DFT results

- a-InGaZnO4 at a low density of 5.53 g/cm³, In atom (bonded to 6 O at 2.08 to 2.43 Å), defect-free, quenched sample 3: r2SCAN meta-GGA (remark: such values missed their lab check, which had only other elements; a learned potential made the glass) ¹¹⁵In C_Q 284 MHz, electric field gradient asymmetry parameter 0.66